Computed values

According to DFT (r2SCAN), rhombohedral AsCdHZn [R-3m, #166] has a conduction-band effective mass of 0.21 m_e.

According to DFT-PBEsol, orthorhombic BaO3Zn2 [Cmmm, #65] has a conduction-band effective mass of 0.36 m_e.

At the DFT-PBEsol level, rhombohedral Al6As7B [R3m, #160] ((0001) plane strained biaxially by +0.75%) (remark: doubtful: the gap is so narrow that the bands may be inverted) shows a conduction-band effective mass of 0.09 m_e.

At the DFT-PBEsol level, orthorhombic AgAsAu2S4 [Pmn21, #31] shows a conduction-band effective mass of 0.74 m_e.

At the DFT (r2SCAN) level, monoclinic H8Mn3O12P2 [P21/c, #14] (remark: not the ground state) shows a conduction-band effective mass of 0.46 m_e.

At the DFT-PBEsol level, rhombohedral CdGaInO4 [R3m, #160] shows a conduction-band effective mass of 0.14 m_e.

At the r2SCAN+D4 level, triclinic CH3F2NOS [P-1, #2] (pressurized to 1 GPa) shows a conduction-band effective mass of 1.07 m_e.

At the MS0 level, orthorhombic BaCaS4Sr2 [Cmmm, #65] ((001) plane strained biaxially by -3%) (remark: doubtful) shows a conduction-band effective mass of 0.44 m_e.

According to PBEsol+D3(BJ), anorpiment (As2S3) [P-1, #2] (pressurized to 0.5 GPa) (remark: doubtful: it relaxed to a cell whose proportions differ from the given one's by over 8%) has a conduction-band effective mass of 0.43 m_e.

According to DFT-PBEsol, SbGaO3 [Pnma] has a conduction-band effective mass of 1.18 m_e.

According to r2SCAN+D3(BJ), Pb4H6Cl10Si4 [P-1] has a conduction-band effective mass of 1.02 m_e.

At the DFT (r2SCAN) level, monoclinic HfMo4O16Zr [C2, #5] (pressurized to 5 GPa) (remark: doubtful) shows a conduction-band effective mass of 1.99 m_e.

At the DFT-PBEsol level, tetragonal AlGaS4Zn [I-4, #82] ((001) plane strained biaxially by +2.4%) shows a conduction-band effective mass of 0.24 m_e.

According to DFT (r2SCAN), tetragonal Ba2BrGaO3 [P4/nmm, #129] (pressurized to 9 GPa) has a conduction-band effective mass of 0.41 m_e.

According to hybrid DFT (HSE06), hexagonal NiO3Sr [P63/mmc, #194] has a conduction-band effective mass of 1.26 m_e.

According to DFT (LDA), tetragonal Ba2GaNbO6 [P4/mmm, #123] (-2.4% [100] uniaxial strain) (remark: doubtful) has a conduction-band effective mass of 0.40 m_e.

At the vdW-DF-C09 level, KAgCrO4 [I-4] shows a conduction-band effective mass of 1.31 m_e.

At the DFT (r2SCAN) level, monoclinic C3H6N6O5 [P21/c, #14] (pressurized to 3 GPa) (remark: doubtful) shows a conduction-band effective mass of 6.78 m_e.

According to DFT (r2SCAN), orthorhombic LaSc3Se6 [Imm2, #44] has a conduction-band effective mass of 0.67 m_e.

At the DFT (r2SCAN) level, rhombohedral BrRb [R3m, #160] shows a conduction-band effective mass of 0.39 m_e.

At the DFT (r2SCAN) level, Sc2S2Te [I4/mmm] (remark: doubtful) shows a conduction-band effective mass of 0.29 m_e.

At the r2SCAN+D3(BJ) level, Zr2SnS6 [P-3m1] (-3.6% biaxial strain in the (0001) plane, other dimensions held) shows a conduction-band effective mass of 0.48 m_e.

At the DFT (r2SCAN) level, RuGe3O8 [Immm] (remark: doubtful) shows a conduction-band effective mass of 2.28 m_e.

At the DFT (r2SCAN) level, orthorhombic O3TiZn [Pnma, #62] (remark: doubtful) shows a conduction-band effective mass of 0.99 m_e.